Computed values

PBEsol gives HfTi3Si3Ge (Pm) (-1.6% biaxial strain in the (010) plane) a maximum distance from Hf to its first-shell neighbors of 2.860 angstrom and an ε_⊥ (normal to the (010) plane) of 1.234 %.

PBEsol gives HfZr3O8 (Amm2) (+0.5% uniaxial strain along [100]) a maximum distance from Hf to its first-shell neighbors of 2.065 angstrom and an avg. transverse strain ε_T of -0.174 %.

PBEsol predicts that HfTiO4 (C2/m) (+3% uniaxial strain along [010]) has a maximum distance from Hf to its first-shell neighbors of 2.134 angstrom and an avg. transverse strain ε_T of -0.955 %.

PBE+D3(BJ) predicts that the hafnium platinum selenide HfPtSe₄ (P2/m) ((100) biaxial strain, ε = -1.5%) has a maximum distance from Hf to its first-shell neighbors of 2.660 angstrom and an ε_⊥ (normal to the (100) plane) of 1.329 %.

r2SCAN gives the hafnium tungsten molybdenum nitride Hf₂WMoN₄ (C2/m) (external pressure of 3 GPa) a maximum distance from Hf to its first-shell neighbors of 2.255 angstrom and a ΔV/V_0 of -0.944 %.

PBEsol predicts that SrHf7 (Pmm2) (+0.75% biaxial strain in the (001) plane) has a maximum distance from Hf to its first-shell neighbors of 3.353 angstrom and an ε_⊥ (normal to the (001) plane) of -0.543 %.

r2SCAN predicts that Hf3ZrO8 (Amm2) (+1.6% biaxial strain in the (100) plane) has a maximum distance from Hf to its first-shell neighbors of 2.065 angstrom and an ε_⊥ (normal to the (100) plane) of -1.219 %.

PBEsol predicts that the calcium aluminum hafnium oxide CaAl₂HfO₆ (Imm2) has a maximum distance from Hf to its first-shell neighbors of 2.110 angstrom.

r2SCAN predicts that HfTaNb2N4 (P2/m) (at 5 GPa) has a maximum distance from Hf to its first-shell neighbors of 2.188 angstrom and a ΔV/V_0 of -1.543 %.

PBE predicts that the hafnium zirconium tantalum nitride Hf₃ZrTa₂N₆ (C2) ([001] axis strained uniaxially by +2.4%) has a maximum distance from Hf to its first-shell neighbors of 2.321 angstrom and an avg. transverse strain ε_T of -0.661 %.

PBE+D3(BJ) predicts that Hf₃ZrSe₅Te₃ (Pm) ((001) biaxial strain, ε = -1.5%) has a maximum distance from Hf to its first-shell neighbors of 2.879 angstrom and an ε_⊥ (normal to the (001) plane) of 0.768 %.

r2SCAN predicts that the calcium lead hafnium oxide CaPbHf₂O₆ (Amm2) (external pressure of 10 GPa) has a maximum distance from Hf to its first-shell neighbors of 2.090 angstrom and a ΔV/V_0 of -5.934 %.

LDA predicts that Hf₄SO₇ (P1) ([010] axis strained uniaxially by +1%) has a maximum distance from Hf to its first-shell neighbors of 2.424 angstrom and an avg. transverse strain ε_T of -0.333 %.

PBEsol gives HfZrO4 (Cmmm) (+3% biaxial strain in the (001) plane) a maximum distance from Hf to its first-shell neighbors of 2.134 angstrom and an ε_⊥ (normal to the (001) plane) of -1.724 %.

r2SCAN predicts that FeB-type HfSi (Pnma) (-1% uniaxial strain along [100]) has a maximum distance from Hf to its first-shell neighbors of 2.858 angstrom and an avg. transverse strain ε_T of 0.291 %.

PBEsol predicts that HfTaN2 (Amm2) has a maximum distance from Hf to its first-shell neighbors of 2.253 angstrom.

PBEsol gives the zirconium hafnium niobium nitride ZrHf₂NbN₄ (Cmmm) ([010] axis strained uniaxially by -2.4%) a maximum distance from Hf to its first-shell neighbors of 2.248 angstrom and an avg. transverse strain ε_T of 0.379 %.

PBE gives SnHfSiO₆ (P2) ((001) biaxial strain, ε = +1%) a maximum distance from Hf to its first-shell neighbors of 1.943 angstrom and an ε_⊥ (normal to the (001) plane) of -1.172 %.

PBEsol predicts that CrTiHfN3 (Imm2) has a maximum distance from Hf to its first-shell neighbors of 2.206 angstrom.

PBEsol gives the hafnium zirconium oxide Hf₄ZrO₁₀ (C2/m) (external pressure of 10 GPa) a maximum distance from Hf to its first-shell neighbors of 2.155 angstrom and a ΔV/V_0 of -3.401 %.

PBEsol predicts that HfVSe4 (Cmmm) (+2% uniaxial strain along [100]) has a maximum distance from Hf to its first-shell neighbors of 2.717 angstrom and an avg. transverse strain ε_T of -0.814 %.

PBEsol gives HfTiGe2 (Pmma) a maximum distance from Hf to its first-shell neighbors of 3.102 angstrom.

PBE+D3(BJ) predicts that HfSnSe3Te (Cm) (+2% biaxial strain in the (100) plane) has a maximum distance from Hf to its first-shell neighbors of 2.966 angstrom and an ε_⊥ (normal to the (100) plane) of -2.180 %.

PBEsol gives HfO2 (Pca21) (-2% biaxial strain in the (001) plane) a maximum distance from Hf to its first-shell neighbors of 2.189 angstrom and an ε_⊥ (normal to the (001) plane) of 1.383 %.

PBEsol gives the hafnium vanadium silicide HfV₃Si₈ (Amm2) ([001] axis strained uniaxially by +0.75%) a maximum distance from Hf to its first-shell neighbors of 2.837 angstrom and an avg. transverse strain ε_T of -0.183 %.

PBE predicts that MgHfSi2O7 (C2) (-3% uniaxial strain along [010]) has a maximum distance from Hf to its first-shell neighbors of 2.142 angstrom and an avg. transverse strain ε_T of 0.886 %.

PBE predicts that HfMoP2 (Imm2) has a maximum distance from Hf to its first-shell neighbors of 2.614 angstrom.

PBE predicts that the hafnium tin oxide Hf₃SnO₈ (Pmm2) ([100] axis strained uniaxially by -1%) has a maximum distance from Hf to its first-shell neighbors of 2.091 angstrom and an avg. transverse strain ε_T of 0.397 %.

PBEsol gives HfTi3O8 (C2/m) (-1.5% uniaxial strain along [010]) a maximum distance from Hf to its first-shell neighbors of 2.063 angstrom and an avg. transverse strain ε_T of 0.510 %.

PBEsol gives BaCaHfZrO₆ (Pmmm) (external pressure of 3 GPa) a maximum distance from Hf to its first-shell neighbors of 2.050 angstrom and a ΔV/V_0 of -1.683 %.

r2SCAN gives the hafnium titanium silicide HfTi₃Si₄ (Pmmm) a maximum distance from Hf to its first-shell neighbors of 2.897 angstrom.

PBE predicts that the hafnium tin oxide HfSnO₄ (Cmmm) ([001] axis strained uniaxially by -1%) has a maximum distance from Hf to its first-shell neighbors of 2.105 angstrom and an avg. transverse strain ε_T of 0.328 %.